Q: What does r2SCAN on r2SCAN+rVV10 geometries give for a surface Hf atom (bonded to 6 O, and to O of the adsorbate; 1.6 Å below the adsorbate-free surface's top heavy atom) beside the adsorbed product of the step O-Hf(C5H5)(NMe2)2* + H2O → O-Hf(C5H5)(NMe2)(OH)* + HNMe2 (earlier: HfCp(NMe2)3 binds at O-H and loses NMe2 as HNMe2) on hydroxylated (1̄11) surface of monoclinic HfO₂ with 2.3 terminal and 2.3 bridging OH groups per nm² (coverage 0.76 per nm²) (remark: the product may have lower forms)?
A: The Hf Bader charge (ground state) is 2.68 e and the Bader charge of Hf with the core hole (hole charge included) is 2.83 e.

Task: estimate the ωB97M-V//ωB97X-D3(BJ) result for gaseous SnCl4(NMe3) (name: tetrachloro(trimethylamine)tin).
Answer: Cl 3p weight in the hole orbital created by vertical ionization 99 % and RMS radius of the orbital vacated by vertical ionization 1.9 angstrom

Task: estimate the r2SCAN ΔSCF on r2SCAN+rVV10 geometries result for a surface W atom (bonded to 10 W, and to Si of the adsorbate; 0.1 Å above the adsorbate-free surface's top heavy atom; one of 3 alike) beside reacted Si(nPr)Cl3 (split into C3H7Si (on W) and 3 × Cl (on W)) on clean W(110) (coverage 0.88 per nm²) (remark: its lab check passed, but had no case like this; other products may be lower).
Answer: W 4f7/2 core-level binding energy (CLBE, Fermi-level reference, aligned to one measured peak) 31.22 eV, W 4f7/2 BE shift from the substrate signal -0.17 eV, initial-state contribution to the W 4f7/2 core-level shift relative to the substrate peak -0.01 eV and W 4f7/2 XPS shift due to final-state effects, measured from the substrate's own peak -0.16 eV

Task: estimate the r2SCAN+rVV10 result for SiH₂Cl₂/InP(110), clean surface (coverage 0.68 per nm², intact) (remark: this method missed its lab check; at best metastable, as a reacted form is lower in r2SCAN+rVV10).
Answer: ΔE_ads (negative means binding) -0.75 eV

Task: estimate the ωB97X-D3(BJ) result for the product complex of the gas-phase protolysis Ti(N(CH3)2)4 + NH3 → Ti(N(CH3)2)3(NH2) + HN(CH3)2 (singlet).
Answer: H-N bond distance (bond that forms during the reaction) 1.01 angstrom and H-N MBO (bond formed on reaction) 0.95

Q: What does r2SCAN give for an O atom (bonded to 2 Ga and 1 Zn; 3.40 Å from the defect) at interstitial H (charge -1; as H on metal; nearest metals Zn at 1.8 Å, In at 1.9 Å, In at 2.8 Å, Zn at 3.1 Å and Ga at 3.3 Å) in a-InGaZnO (In:Ga:Zn = 3:1:2) (remark: not checked against measurements; a learned potential made the glass; usually not the lowest form at this charge; without the cell's charged background, about 0.2 eV higher per unit of positive charge; with the core hole its sign may differ)?
A: The O 1s BE shift (initial state only) vs. mean O BE of the defect-free film is 0.14 eV and the ΔEB(O 1s, initial state) with respect to the same site in the defect-free cell is 0.03 eV.

Q: What does PBEsol on rescaled r2SCAN geometries give for an unsupported (111) film with a thickness of 0.78 nm, made of RuAl (Pm3̄m) (9 atomic layers, both faces Al-terminated, with 6.5 N atoms/nm² adsorbed in an ordered layer on the top face) (remark: this method missed its lab check on elements' work functions)?
A: The work function Φ averaged over both faces is 4.49 eV.

Task: estimate the r2SCAN + T-matrix and Boltzmann transport result for substitutional Er on the Al site in α-Al₂O₃ (R3̄c) (neutral, averaged over directions) (remark: this method missed its lab check; may not be converged in the phonon mesh).
Answer: kL (300 K, defect conc. 1e17 cm⁻³) 39.5 W/(m·K), phonon heat conductivity for 1 × 10¹⁸ defects per cubic centimetre at 300 K 39.0 W/(m·K), κ_lat(300 K) at a defect concentration of 1×10¹⁹ cm⁻³ 36.3 W/(m·K), lattice heat conductivity for 1 × 10²⁰ defects per cubic centimetre at 300 K 26.3 W/(m·K) and lattice thermal conductivity (LTC) with 1 × 10^21 defects/cm^3 at T = 300 K 10.8 W/(m·K)